Simulation summary

amorphous In-Ga-Zn oxide (In:Ga:Zn = 4:2:3), O atom (bonded to 1 In and 3 Zn; 3.72 Å from the defect) at interstitial H (charge -1; as a hydroxyl; nearest metals Ga at 2.3 Å, Zn at 2.5 Å, Zn at 2.5 Å, Zn at 2.5 Å and Ga at 2.6 Å) | HSE06 on r²SCAN geometries (remark: such values missed their lab check; a learned potential made the glass; it may ionize in a larger cell; metals trap two of the electrons, and in HSE06 such forms are almost never as stable as charge +1) | NQCC C_Q for ¹⁷O -2.45 MHz
asymmetric 48.9° grain boundary (1 -4 0)/(-10 -2 7) (Σ51) in fcc Cu | PBEsol + Landauer transport (remark: the same calculation in r2SCAN missed its lab check) | specific resistance 0.195 fΩ m² | mean electron reflectance with the (1 -4 0) grain as the incident side 17.6 % | mean electron reflectance with the (-10 -2 7) grain as the incident side 19.1 % | Landauer–Büttiker conductance per unit area 0.9392 ×10¹⁵ S/m²